- gaseous Sb(CF3)2, name: bis(trifluoromethyl)antimony: PBE0-D3(BJ)//ωB97X-D3(BJ) (remark: not checked against measurements) IE_v 9.40 eV, adiabatic ionization energy (rearranged cation) 8.68 eV, EA_v 2.20 eV, electron affinity E(optimized neutral) − E(optimized anion) 2.34 eV, anion VDE 2.51 eV